Simulation summary

a regular Si-N bond near the interface of nitrided SiO2 on the polar faces of 4H-SiC (0.3 Å into the amorphous SiO2 from interface 1, the Si face, (0001), of 4H-SiC against nitrided SiO2, total charge 0, reaction: among the atoms of Si-N + HCl, a step that breaks Si-C and Cl-H and forms Si-Cl, Si-C and N-H) was studied in r²SCAN + transition-state theory with a kT/h prefactor (remark: one path at one site in one model; a more direct path may be much lower; more than one step, with one saddle converged; not checked against measurements), where its common logarithm of the zero-point-corrected back-reaction rate in s⁻¹ at 125 °C equals -9.5 and its common logarithm of the zero-point-corrected back-reaction rate in s⁻¹ at 400 °C equals -0.1.

an O vacancy near the amorphous SiO2/β-Ga2O3(-201) interface (5.1 Å into the amorphous SiO2 from interface 1, total charge +1, reaction: Si-H-Si → Si-Si + H on a nearby anion) was studied in HSE06 + transition-state theory with a kT/h prefactor (remark: one path at one site in one model; the products have a lower arrangement; not checked against measurements), where its common logarithm of the zero-point-corrected back-reaction rate in s⁻¹ at 125 °C equals -6.6 and its common logarithm of the zero-point-corrected back-reaction rate in s⁻¹ at 400 °C equals 1.6.

a near-interface Ge dangling-bond defect backed by one Ge and two Si at SiO2 on relaxed Si0.75Ge0.25(001) (1.4 Å into the Si0.75Ge0.25 from interface 1, total charge 0, reaction: Ge• + H2O → Ge-OH + H) was studied in RPBE + transition-state theory with a kT/h prefactor (remark: one path at one site in one model; the released atom ends up bonded, not free; more than one step, with one saddle converged; the products have a lower arrangement; not checked against measurements), where its common logarithm of the zero-point-corrected back-reaction rate in s⁻¹ at 125 °C equals 6.4 and its common logarithm of the zero-point-corrected back-reaction rate in s⁻¹ at 400 °C equals 9.3.

Within HSE06 + transition-state theory with a kT/h prefactor, Si dangling bond with two Si and one O back bonds near the Si(001)/SiO2 interface (1.2 Å into the Si from interface 1, total charge 0, reaction: Si-H → bare Si + H on a nearby anion) (remark: one path at one site in one model; the products have a lower arrangement; this method missed its lab check) is found to have a common logarithm of the zero-point-corrected back-reaction rate in s⁻¹ at 125 °C of 10.0 and a common logarithm of the zero-point-corrected back-reaction rate in s⁻¹ at 400 °C of 11.4.

a Si dangling bond (backed by two Si and one O) near the interface of HfO2/SiO2 on Si(001) (model 2) (0.5 Å into the Si from interface 1, the upper (001) face of Si against SiO2, total charge 0, reaction: Si• + NH3 → Si-NH2 + H) was studied in HSE06 + transition-state theory with a kT/h prefactor (remark: one path at one site in one model; the bonds that change differ from those named; the released atom ends up bonded, not free; not checked against measurements), where its common logarithm of the zero-point-corrected back-reaction rate in s⁻¹ at 125 °C equals -4.1 and its common logarithm of the zero-point-corrected back-reaction rate in s⁻¹ at 400 °C equals 3.1.

an O vacancy near the o-HfO2(100)/a-SiO2 interface (5.0 Å into the amorphous SiO2 from interface 1, total charge 0, reaction: Si-Si + a free H atom → Si• + H-Si, or a bridge of H) was studied in HISS + transition-state theory with a kT/h prefactor (remark: one path at one site in one model; an end point may not be fully relaxed; may include a change elsewhere in the stack; more than one step, with one saddle converged; the path dips below its end; not checked against measurements), where its common logarithm of the zero-point-corrected back-reaction rate in s⁻¹ at 125 °C equals -1.2 and its common logarithm of the zero-point-corrected back-reaction rate in s⁻¹ at 400 °C equals 4.8.

a normal Al–O bond near the Al2O3/Si interface on the (001) face (1.8 Å into the amorphous Al2O3 from interface 1, the upper (001) face of Si against Al2O3, total charge 0, reaction: Al-O + H2O → Al-OH + H-O) was studied in HISS + transition-state theory with a kT/h prefactor (remark: one path at one site in one model; an end point may not be fully relaxed; more than one step, with one saddle converged; not checked against measurements), where its common logarithm of the zero-point-corrected back-reaction rate in s⁻¹ at 125 °C equals 2.5 and its common logarithm of the zero-point-corrected back-reaction rate in s⁻¹ at 400 °C equals 7.0.

an O vacancy near the interface of GeO2 on Ge(001) (model 2) (1.5 Å into the Ge from interface 1, total charge 0, reaction: Ge-Ge + H2O → Ge-OH + H-Ge) was studied in r²SCAN+rVV10 + transition-state theory with a kT/h prefactor (remark: one path at one site in one model; the products have a lower arrangement; not checked against measurements), where its common logarithm of the zero-point-corrected back-reaction rate in s⁻¹ at 125 °C equals 6.0 and its common logarithm of the zero-point-corrected back-reaction rate in s⁻¹ at 400 °C equals 9.1.

Within HSE06 + transition-state theory with a kT/h prefactor, an unsaturated bond on a Ga atom bonded to three As atoms, close to the interface of HfO2 on GaAs(110) (1.0 Å into the GaAs from interface 1, the upper (110) face of GaAs against HfO2, total charge 0, reaction: Ga• + H2O → Ga-OH + H) (remark: one path at one site in one model; the released atom ends up bonded, not free; may include a change elsewhere in the stack; not checked against measurements) is found to have a common logarithm of the zero-point-corrected back-reaction rate in s⁻¹ at 125 °C of -2.1 and a common logarithm of the zero-point-corrected back-reaction rate in s⁻¹ at 400 °C of 4.3.

Within RPBE + transition-state theory with a kT/h prefactor, an intact Si-O bond near the HfO2/Si interface on the (001) face (0.1 Å into the Si from interface 2, the lower (001) face of Si against HfO2, total charge 0, reaction: Si-O + H2 → Si-H + H-O) (remark: one path at one site in one model; the products have a lower arrangement; not checked against measurements) is found to have a common logarithm of the zero-point-corrected back-reaction rate in s⁻¹ at 125 °C of 7.1 and a common logarithm of the zero-point-corrected back-reaction rate in s⁻¹ at 400 °C of 9.7.